Computed values

According to DFT (PBEsol), the Ti3MoN2(100) surface [#44] (film 8.3 angstroms in thickness) has a surface energy γ of 2.1 J/m2. According to DFT (PBEsol), the CoNiSi4(100) surface [#59] (film 3.8 angstroms in thickness) has a surface energy γ of 1.7 J/m2. According to WC, the InAlO3(100) surface [#12] (film 6.3 angstroms in thickness) (remark: doubtful: it includes the strain energy of another functional's geometry) has a surface energy γ of 0.6 J/m2. At the PBE+D3 level, the Hg2ZnTe3(010) surface [#44] (film 6.9 angstroms in thickness) shows a surface energy γ of 0.4 J/m2. At the DFT (PBEsol) level, the 2-manganese tetraphosphide(010) surface (film 16.1 angstroms in thickness) (remark: doubtful) shows a surface energy γ of 1.1 J/m2. According to LAK, the (111) surface of SnF2 [Fm-3m] (16.7 Å film) (remark: doubtful: it includes the strain energy of another functional's geometry) has a surface energy γ of 0.1 J/m2. According to MACE-MPA-0 (machine-learned potential), the PdNiSi2(010) surface [#11] (film 5.1 angstroms in thickness) has a surface energy γ of 1.5 J/m2. According to DFT (PBE), the CsRbSnBr6(110) surface [#216] (film 3.9 angstroms in thickness) has a surface energy γ of 0.1 J/m2. According to AM05, the (100) surface of Ni2GeSi [Pmn21] (10.2 Å film) (remark: doubtful: it includes the strain energy of another functional's geometry) has a surface energy γ of 2.0 J/m2. At the PBEsol+D3 level, the B1 aluminum nitride(001) surface (film 10.1 angstroms in thickness) (remark: doubtful: it includes the strain energy of another functional's geometry) shows a surface energy γ of 2.0 J/m2. According to DFT (PBE), the (100) surface of AuPS4 [I-4] (6.6 Å film) has a surface energy γ of -0.2 J/m2. At the PBE+D3(BJ) level, the BaMg2Tl(110) surface [#225] (film 8.1 angstroms in thickness) (remark: doubtful: it includes the strain energy of another functional's geometry) shows a surface energy γ of 0.6 J/m2.